Calculated properties

Within RPBE ΔSCF on r²SCAN+rVV10 geometries, a C atom (in C8H13Pt; bonded to H, 2 C and Pt) of reacted Pt(MeCp)Me3 (split into C8H13Pt (on W) and CH3 (on W)) on bare W(110) (coverage 0.88 per nm²) (remark: not checked against measurements; other products may be lower) is found to have a core-level C 1s binding-energy shift (relative to C bonded to H, 2 C and Pt in gaseous Pt(MeCp)Me3, 1.42, 1.43 and 2.33 Å from its heavy neighbours, after adding the adsorbate-free surface's work function) of -0.90 eV.

The reaction Hf(NMe2)4 → HfC8H24N4(H)* (in which the surface's O-H bond parts, with what it took from the surface in brackets; Hf(NMe2)4 = tetrakis(dimethylamido)hafnium) at a full inhibitor layer of chlorotrimethylsilane (bound by SiMe3Cl + H* → SiC3H9* + HCl; 2.5 per nm²), less one molecule per cell, on amorphous HfO2 film surface with an areal OH density of 6.7/nm² (1.19 nm² periodic slab model) was studied in optB88-vdW//r²SCAN+rVV10 (remark: not checked against measurements; a product has no bond to the surface, and might desorb; one patch of a glass that a learned potential made), where its adsorbed-product state energy with respect to the isolated reactants equals -1.35 eV.

the niobium–platinum neutral-atom pair in isolation (lowest-energy state found, with respect to the isolated atoms) was studied in scalar-relativistic r²SCAN (remark: not checked against measurements), where its interaction energy at a separation of 0.35 Å equals 10710.3 eV, its interaction energy at a separation of 0.4 Å equals 7359.6 eV, its interaction energy at a separation of 0.45 Å equals 5138.3 eV, its interaction energy at a separation of 0.5 Å equals 3638.6 eV, its interaction energy at a separation of 0.6 Å equals 1964.4 eV and its interaction energy at a separation of 0.7 Å equals 1136.4 eV.

La5Pb3As [P63/mcm, No. 193] (geometry optimized at the r²SCAN level) was studied in r²SCAN+SOC (remark: its Fermi surface is small, so slight doping could change this greatly), where its mean Fermi velocity v_F equals 1.51 ×10⁵ m/s.

H2 adsorbed on amorphous SiO2 with 4.1 OH per nm², carrying the product of Ru(chd)(CO)3 → Ru(chd)(CO)2* + CO (1.45 nm² periodic slab model) was studied in ωB97M-V//r²SCAN+rVV10 (remark: not checked against measurements; one patch of a glass that a learned potential made; the precursor's own reaction is doubtful; the slab has a lower form), where its non-dissociative adsorption energy (negative if bound) equals -0.03 eV.

the aqueous cleavage of the Si-Si bond of SiH(OSiH3)2-SiH3 (a cluster model of silicon's native oxide) by HF2⁻ (3 further explicit waters, etchant at 1 mol/L, associative path) was studied in LC-ωPBE-D3(BJ)/SMD//B3LYP-D4 (remark: this method missed its lab check; no saddle was found, so a constrained structure stands in for it), where its Gibbs energy of activation for TS1 measured from the separated reactants (Si-F formation and H transfer, 25 °C) equals 55.1 kJ mol⁻¹ and its G_rel of the second TS (Si–Si bond rupture, 25 °C, zero at the isolated reactants) equals 80.3 kJ mol⁻¹.

gaseous CoI(CO) (name: carbonyliodocobalt) was studied in PBE0-D3(BJ)//ωB97X-D3(BJ) (remark: not checked against measurements; the double hybrid and the other functionals disagree), where its IP_vert equals 8.51 eV.

Within HISS, Sn on Ga's site with added H near the interface of amorphous Al2O3 on amorphous InGaZnO4 (0.6 Å into the amorphous InGaZnO4 from interface 1) (remark: one site in one model; not checked against measurements) is found to have a ΔE of the passivation reaction with H2 molecules as reference, E_F = midgap of a-InGaZnO4 (ΔE < 0 exothermic) of -2.04 eV.